Calculated properties

| Crystal | Case | Theory | Remark | E$_{CBM}$ - E(1+/1-) [eV] |
|---|---|---|---|---|
| F occupying the oxygen site in underdense a-InGaZnO$_4$ (ρ = 4.75 g cm⁻³) | at an O site originally bonded to Ga at 1.82 Å, In at 2.15 Å, In at 2.16 Å | HSE06 | a learned potential made the glass; not checked against measurements; one site in one model; includes a lasting rearrangement of the glass | -0.01 |